r²SCAN+rVV10 predicts that amorphous Ge34Si8S34Se24 (remark: a learned potential made the glass) has a ρ of 3.547 g cm⁻³, a modulus of elasticity in tension of 21.3 GPa, an average coordination number of 2.82, an average bond length of 2.349 Å and a formation energy relative to the pure elements of -0.279 eV per atom.
r2SCAN meta-GGA predicts that amorphous La70Zr30 oxide (remark: a learned potential made the glass) has a DC dielectric constant of 26.7.
r²SCAN+rVV10 gives a-Si₀.₇Al₀.₃O₁.₃₄₅N₀.₃₃₆ (remark: a learned potential made the glass) a ρ of 2.547 g cm⁻³, a modulus of elasticity in tension of 100 GPa, an average coordination number of the cations of 4.01, an average bond length of 1.695 Å and a formation energy relative to the pure elements of -2.56 eV per atom.
r²SCAN with HSE06's shift predicts that amorphous 90TiO₂–10TeO₂ (mol%) (remark: a learned potential made the glass) has a theoretical Tauc optical gap of 3.72 eV and a n (λ = 633 nm) of 2.429.
r²SCAN with HSE06's shift gives a-Sb₂₈Ge₁₀Se₅₂S₁₀ (remark: a learned potential made the glass; this method failed a lab check: Tauc gap, between like materials) a theoretical Tauc optical gap of 1.72 eV.
r²SCAN with HSE06's shift gives amorphous Ge9Se91 (remark: a learned potential made the glass; this method failed a lab check: Tauc gap, between like materials) a theoretical Tauc optical gap of 1.56 eV.
r²SCAN with HSE06's shift predicts that a-Si₃₃Ge₅Se₆₂ (remark: a learned potential made the glass; this method failed a lab check: Tauc gap, between like materials) has a theoretical Tauc optical gap of 2.28 eV.
r²SCAN with HSE06's shift predicts that amorphous 20.4Ga₂O₃–40.8GeO₂–20.4In₂O₃–18.3ZnO (mol%) (remark: a learned potential made the glass) has a theoretical Tauc optical gap of 2.88 eV and a n (λ = 633 nm) of 1.910.
r2SCAN meta-GGA gives amorphous Ge25Te60S15 (remark: a learned potential made the glass) a DC dielectric constant of 21.8.
a learned potential gives amorphous Al47Si35Y18 oxynitride with 20% N a ρ of 3.303 g cm⁻³, an atomic number density of 80.59 atoms/nm³ and an average coordination number of the cations of 4.59.
r²SCAN+rVV10 predicts that amorphous 18.3In₂O₃–30.8ZnO–27.2GeO₂–23.7WO₃ (mol%) (remark: a learned potential made the glass) has a ρ of 6.006 g cm⁻³, a modulus of elasticity in tension of 72.2 GPa, an average coordination number of the cations of 4.97, an average bond length of 1.975 Å and a formation energy relative to the pure elements of -1.88 eV per atom.
r2SCAN meta-GGA gives a-Sb₅₀As₁₂S₂₂Se₁₆ (remark: a learned potential made the glass) a DC dielectric constant of 31.5.
r2SCAN meta-GGA predicts that amorphous Fe85B5Ni5P5 (remark: a learned potential made the glass) has a ρ of 7.473 g cm⁻³, an average coordination number of 12.4, an average bond length of 2.554 Å and a formation energy relative to the pure elements of 0.0470 eV per atom.
r2SCAN meta-GGA predicts that amorphous 67.5SiO₂–24.5B₂O₃–7.9P₂O₅ (mol%) (remark: a learned potential made the glass) has a DC dielectric constant of 3.90.
r²SCAN with HSE06's shift predicts that amorphous Si36Te64 (remark: a learned potential made the glass) has a n (λ = 1550 nm) of 2.895.
r2SCAN meta-GGA predicts that a-La₀.₆Zr₀.₄O₁.₅₇₆N₀.₀₈₃ (remark: a learned potential made the glass) has a DC dielectric constant of 23.4.
r²SCAN+rVV10 predicts that amorphous 30SiO₂–30ZnO–20SnO₂–20WO₃ (mol%) (remark: a learned potential made the glass) has a ρ of 4.962 g cm⁻³, a modulus of elasticity in tension of 72.1 GPa, an average coordination number of the cations of 4.62, an average bond length of 1.876 Å and a formation energy relative to the pure elements of -2.20 eV per atom.
r²SCAN+rVV10 predicts that amorphous Ta50Ti30Te20 oxide (remark: a learned potential made the glass) has a ρ of 6.162 g cm⁻³, a modulus of elasticity in tension of 81.2 GPa, an average coordination number of the cations of 5.22, an average bond length of 1.942 Å and a formation energy relative to the pure elements of -2.73 eV per atom.
r²SCAN with HSE06's shift predicts that amorphous 75.8ZrO₂–24.2Nb₂O₅ (mol%) (remark: a learned potential made the glass) has a theoretical Tauc optical gap of 4.42 eV and a n (λ = 633 nm) of 2.226.
r²SCAN+rVV10 predicts that a-Ge₅₀Sb₂₀Se₃₀ (remark: a learned potential made the glass) has a ρ of 5.214 g cm⁻³, a modulus of elasticity in tension of 41.8 GPa, an average coordination number of 3.24, an average bond length of 2.553 Å and a formation energy relative to the pure elements of 0.000598 eV per atom.
r²SCAN+rVV10 gives amorphous La61Ti39 oxide (remark: a learned potential made the glass) a ρ of 5.553 g cm⁻³, a modulus of elasticity in tension of 93.5 GPa, an average coordination number of the cations of 6.48, an average bond length of 2.316 Å and a formation energy relative to the pure elements of -3.64 eV per atom.
HSE06 hybrid DFT predicts that a-As₂₅Ge₁₅S₆₀ (remark: a learned potential made the glass) has a theoretical bandgap without tail states of 2.96 eV.
r²SCAN+rVV10 predicts that a-Si₀.₉₄Ca₀.₀₆O₀.₀₇₉N₁.₂₄₁ (remark: a learned potential made the glass) has a ρ of 2.990 g cm⁻³, a modulus of elasticity in tension of 231 GPa, an average coordination number of the cations of 4.17, an average bond length of 1.813 Å and a formation energy relative to the pure elements of -1.21 eV per atom.
r²SCAN+rVV10 gives amorphous C95H5 at 3.220 g/cm³ (remark: a learned potential made the glass) a modulus of elasticity in tension of 809 GPa, an average coordination number of 3.84, an average bond length of 1.532 Å, a formation energy relative to the pure elements of 0.538 eV per atom and a hydrostatic stress (compression positive) of 10 GPa.
r2SCAN meta-GGA gives amorphous 81.7SiO₂–18.3Al₂O₃ (mol%) (remark: a learned potential made the glass) a DC dielectric constant of 4.61.
r2SCAN meta-GGA gives amorphous Ti62Pb38 oxide (remark: a learned potential made the glass) a DC dielectric constant of 28.3.
r²SCAN with HSE06's shift gives a-Sb₄₀Ge₁₀Se₅₀ (remark: a learned potential made the glass; this method failed a lab check: Tauc gap, between like materials) a theoretical Tauc optical gap of 0.945 eV.
r2SCAN meta-GGA predicts that amorphous 66.7SiO₂–14.7B₂O₃–12Na₂O–6.7Al₂O₃ (mol%) (remark: a learned potential made the glass) has a DC dielectric constant of 4.66.
HSE06 hybrid DFT predicts that a-As₂₄Si₂₀Se₅₆ (remark: a learned potential made the glass) has a theoretical bandgap without tail states of 2.50 eV.
r2SCAN meta-GGA gives W₅₉Cu₃₁Al₁₀ metallic glass (remark: a learned potential made the glass) a ρ of 14.66 g cm⁻³, an average coordination number of 12.4, an average bond length of 2.759 Å and a formation energy relative to the pure elements of 0.334 eV per atom.
r2SCAN meta-GGA predicts that a-Si₂₄Ag₂₀S₅₆ (remark: a learned potential made the glass) has a DC dielectric constant of 8.74.
r2SCAN meta-GGA gives amorphous 71ZnO–29MgO (mol%) (remark: a learned potential made the glass) a DC dielectric constant of 11.6.